Computed values

Within MACE-MPA-0 (machine-learned potential), ScAl$_2$Ga$_2$N$_5$ (I-4m2, #119) (Imm2 site ordering, fraction of unlike pairs = 0%) is found to have an energy difference ΔE with respect to the Imm2 arrangement having 40% dissimilar-atom pairs of -2.274 meV/atom.

BeHgZn3Se5 (C222) (40% unlike-species pairs, C2 ordering) was studied in DFT (PBEsol) (remark: doubtful: it relaxed to a cell whose proportions differ from the given one's by over 8%), where its energy difference ΔE with respect to the Imm2 arrangement having 40% dissimilar-atom pairs equals 1.763 meV/atom.